First-principles data

A neutral Pd-on-Au antisite (PdAu) in PdAu (#166) (32-atom cell, Pd-rich) was studied in rVV10 (remark: doubtful: it includes the strain energy of another functional's geometry), where its formation energy E_f equals -0.06 eV.

A neutral Al-on-Ru antisite (AlRu) in RuCoAl2 (#123) (32-atom cell, from the pure elements) was studied in SevenNet-l3i5 (machine-learned potential), where its formation energy E_f equals 0.69 eV.

A neutral B vacancy (VB) (3-fold site) in B2NP (#156) (36-atom cell, from the pure elements) was studied in DFT-LDA (remark: doubtful: it includes the strain energy of another functional's geometry), where its formation energy E_f equals 0.40 eV.

Within DFT (PBEsol), a neutral Mg vacancy (VMg) (site 1 of 2) in Mg6LuSc (#187) (24-atom cell, from the pure elements) is found to have a formation energy E_f of 1.49 eV.

Within DFT (PBEsol), a neutral O vacancy (VO) (site 3 of 3) in aluminum oxide (#160) (35-atom cell, Al-rich) is found to have a formation energy E_f of 1.79 eV.

Within LAK, a neutral H interstitial in WO3 (Pm-3m) (32-atom cell, W-rich) (remark: doubtful: it includes the strain energy of another functional's geometry) is found to have a formation energy E_f of 2.37 eV.

Neutral interstitial Ga (Ga_i) in ordered In0.25Ga0.5Al0.25As (#160) (32-atom cell, from the pure elements) was studied in PET-OMat-S+D3(BJ) (machine-learned potential), where its formation energy E_f equals 2.06 eV.

A neutral Al-on-Ga antisite (AlGa) in ordered Ga0.4Al0.6 (#71) (35-atom cell, Al-rich) was studied in DFT (PBEsol), where its formation energy E_f equals 0.03 eV.

Within PET-OMat-S (machine-learned potential), a neutral Mo vacancy (next to 6 Se) in MoSeTe (P-6m2) (24-atom cell, from the pure elements) (remark: doubtful: it includes the strain energy of another functional's geometry) is found to have a formation energy E_f of 4.61 eV.

A neutral Sb-on-Al antisite (SbAl) (site 6 of 6) in Al2SbBi (#6) (24-atom cell, from the pure elements) was studied in PET-OMAD-S (machine-learned potential), where its formation energy E_f equals 0.78 eV.

A neutral Ru vacancy (site 2 of 2) in TiRu2NbO8 (Cmm2) (24-atom cell, from the pure elements) was studied in DFT (PBEsol), where its formation energy E_f equals 3.19 eV.

Neutral interstitial H (H_i) in hexagonal Sc3In (#194) (24-atom cell, In-rich) was studied in DFT (PBE), where its formation energy E_f equals -0.67 eV.

Within r²SCAN+rVV10, a neutral Zn-on-Si antisite in ZnSiO3 (C2/m) (30-atom cell, from the pure elements) (remark: doubtful: it includes the strain energy of another functional's geometry) is found to have a formation energy E_f of 7.96 eV.

A neutral Ge vacancy in SnGe (Pmma) (32-atom cell, Ge-rich) was studied in RPBE+D3 (remark: doubtful: it includes the strain energy of another functional's geometry), where its formation energy E_f equals 1.07 eV.

Within DFT-LDA, a neutral As vacancy (VAs) in ordered AlAs0.5Sb0.5 (#160) (28-atom cell, from the pure elements) (remark: doubtful: it includes the strain energy of another functional's geometry) is found to have a formation energy E_f of 4.04 eV.

A neutral monovacancy (VZn) in hexagonal close-packed zinc (36-atom cell, from the pure elements) was studied in DFT (PBE) (remark: doubtful: the k-mesh, or the interpolation on it, may be too coarse), where its formation energy E_f equals 0.69 eV. Experimentally, Zn (P63/mmc) has a vacancy formation energy of 49 kJ/mol.

Within PBE+D3(BJ), a neutral Te interstitial in W4Se5Te3 (P3m1) (36-atom cell, from the pure elements) (remark: doubtful: the cells may differ in a second way, such as a distortion that only some of them made, so their differences needn't come from the stated change) is found to have a formation energy E_f of 2.72 eV.

Within PET-OMat-S (machine-learned potential), a neutral Si-on-Ni antisite (SiNi) in MnP-type nickel monosilicide (#62) (32-atom cell, Ni-rich) is found to have a formation energy E_f of 3.49 eV.

Neutral interstitial H (H_i) in TaNbO5 (#6) (28-atom cell, from the pure elements) was studied in PET-OMat-S (machine-learned potential), where its formation energy E_f equals 2.40 eV.

Within DFT (PBEsol), neutral interstitial Cr (Cr_i) in chromium(III) fluoride (#167) (32-atom cell, F-rich) is found to have a formation energy E_f of 13.82 eV.

Within DFT (r2SCAN), a neutral Al-on-Mg antisite (AlMg) (next to 4 Al, 2 In and 6 Mg) in ordered MgAl0.5In0.5 (#10) (32-atom cell, from the pure elements) is found to have a formation energy E_f of 0.29 eV.

A neutral Sr vacancy (VSr) in scheelite-type strontium molybdate (24-atom cell, from the pure elements) was studied in DFT (r2SCAN), where its formation energy E_f equals 11.88 eV.

Within DFT (PBE), a neutral Ge vacancy (VGe) (site 4 of 4) in Ge2Si5 (#8) (42-atom cell, Si-rich) (remark: doubtful: it includes the strain energy of another functional's geometry) is found to have a formation energy E_f of 2.92 eV.

Within DFT (PBE), neutral interstitial Hg (Hg_i) in Hg2ZnS3 (#156) (24-atom cell, from the pure elements) is found to have a formation energy E_f of 2.23 eV.